DFT results

gas-phase protolysis Rh(acac)(cod) + N2H4 → Rh(NH2NH)(cod) + Hacac, Hacac: acetylacetone (enol), acac: acetylacetonate, cod: 1,5-cyclooctadiene / PBE0-D3(BJ)//ωB97X-D3(BJ) (remark: the same calculation in ωB97M-V missed its lab check on transition metals' reaction enthalpies) / reaction enthalpy at 298 K 92.0 kJ/mol
gas-phase ligand exchange Ir(acac)(cod) + Si2H6 → IrH(cod) + CH3C(O)CHC(CH3)OSiH2SiH3, acac: acetylacetonate, cod: 1,5-cyclooctadiene / PW6B95-D3(BJ)//ωB97X-D3(BJ) (remark: not checked against measurements) / reaction enthalpy at 298 K 155.6 kJ/mol
the gas-phase reaction RuO4 + SiCl(OSiH3)3 → RuO3(OSi(OSiH3)3)Cl, second reactant: a molecular model of a chloride; surface modeled: silica / PW6B95-D3(BJ)//ωB97X-D3(BJ) (remark: not checked against measurements; a species has a lower, rearranged form) / reaction enthalpy at 298 K 76.1 kJ/mol
gas-phase reaction Te(OEt)2 + H2O → Te(OH)(OEt) + EtOH / ωB97M(2)//PBE0-D3(BJ) (remark: not checked against measurements) / reaction enthalpy at 298 K 13.6 kJ/mol
formation of WH(SiH$_{3}$O)F$_{4}$ from WOF$_{4}$ and SiH$_{4}$ via gas-phase addition / CCSD(T)//ωB97X-D3(BJ) (remark: not checked against measurements) / reaction enthalpy at 298 K 26.9 kJ/mol
gas-phase reaction Cu(hfac)2 → Cu(hfac)(CF3) + CF3C(O)CHCO, hfac: hexafluoroacetylacetonate / rev-vdW-DF2//PBE0-D3(BJ) (remark: not checked against measurements) / reaction enthalpy at 298 K 203.7 kJ/mol
the gas-phase reaction Mo(NMe2)5 → MoH(NMe2)4 + MeN=CH2 / PBE0-D3(BJ) (remark: not checked against measurements) / reaction enthalpy at 298 K 130.3 kJ/mol / reaction entropy at 298 K and 1 bar 198 J/(mol K)
gas-phase reaction ScCl3 + H2O → ScCl2(OH) + HCl / PBE0-D3(BJ) (remark: not checked against measurements) / reaction enthalpy at 298 K 29.3 kJ/mol / reaction entropy at 298 K and 1 bar 11 J/(mol K)
gas-phase silylation Ir(acac)(CO)2 + SiH2Cl2 → Ir(SiHCl2)(CO)2 + Hacac, Hacac: acetylacetone (enol), acac: acetylacetonate / ωB97M-V//ωB97X-D3(BJ) (remark: not checked against measurements) / reaction enthalpy at 298 K 103.2 kJ/mol / Gibbs energy of reaction at 100 °C and 1 bar 89.9 kJ/mol / Gibbs energy of reaction at 200 °C and 1 bar 86.4 kJ/mol / Gibbs energy of reaction at 300 °C and 1 bar 83.0 kJ/mol / Gibbs energy of reaction at 400 °C and 1 bar 79.6 kJ/mol
gas-phase reaction Cr(acac)3 + H2O → Cr(OH)(acac)2 + Hacac, acac: acetylacetonato / PBE0-D3(BJ) (remark: not checked against measurements) / reaction enthalpy at 298 K 126.1 kJ/mol / reaction entropy at 298 K and 1 bar 73 J/(mol K)
gas-phase reaction GaH3 + HF → GaH2F + H2 / ωB97M(2)//PBE0-D3(BJ) / reaction enthalpy at 298 K -86.3 kJ/mol
bimolecular gas-phase abstraction step OH + SiH$_{3}$CH$_{3}$ → H$_{2}$O + SiH$_{2}$CH$_{3}$ / CCSD(T)//ωB97X-D3(BJ) / reaction enthalpy at 298 K -106.8 kJ/mol
the gas-phase reaction MoO2Br2 + cyclo[OSiH2OSiH2] → MoO2(OSiH2OSiH2Br)Br, second reactant: a molecular model of a siloxane ring of two Si; surface modeled: silica / ωB97M-V//ωB97X-D3(BJ) (remark: not checked against measurements) / reaction enthalpy at 298 K -115.8 kJ/mol / Gibbs energy of reaction at 100 °C and 1 bar -58.7 kJ/mol / Gibbs energy of reaction at 200 °C and 1 bar -41.9 kJ/mol / Gibbs energy of reaction at 300 °C and 1 bar -25.1 kJ/mol / Gibbs energy of reaction at 400 °C and 1 bar -8.3 kJ/mol
gas-phase reaction AlMeCl2 + NH3 → AlMeCl(NH2) + HCl / ωB97M-V//PBE0-D3(BJ) (remark: not checked against measurements) / reaction enthalpy at 298 K 60.5 kJ/mol / Gibbs energy of reaction at 298 K and 1 bar 61 kJ/mol / Gibbs energy of reaction at 500 K and 1 bar 60 kJ/mol / Gibbs energy of reaction at 700 K and 1 bar 58 kJ/mol
gas-phase reaction Hf(CH3)2Cp2 → Hf(CH2)Cp2 + CH4 / RPBE//PBE0-D3(BJ) (remark: not checked against measurements) / reaction enthalpy at 298 K 123.9 kJ/mol
gas-phase reaction Ru(C2H5)Cp(CO)2 → Ru(C2H5)Cp(CO) + CO / r²SCAN-D4//PBE0-D3(BJ) (remark: the same calculation in ωB97M-V missed its lab check) / reaction enthalpy at 298 K 174.1 kJ/mol